At the r2SCAN+U+rVV10 level, KCaMnCl5 (C2/c) (remark: has imaginary modes; without LO-TO splitting) shows a highest-frequency Γ mode without LO–TO splitting of 320 1/cm.

At the r2SCAN+rVV10 level, BaSrTiSe4 (P21/m) (remark: has imaginary modes; without LO-TO splitting) shows a highest-frequency Γ mode without LO–TO splitting of 376 1/cm.

At the r2SCAN meta-GGA level, BiCu(PO4)2 (P2_1/m) (remark: has imaginary modes; without LO-TO splitting) shows a highest-frequency Γ mode without LO–TO splitting of 1087 1/cm.

At the r2SCAN+rVV10 level, Ag3TaSe2S2 (Cmm2) (remark: without LO-TO splitting) shows a highest-frequency Γ mode without LO–TO splitting of 386 1/cm.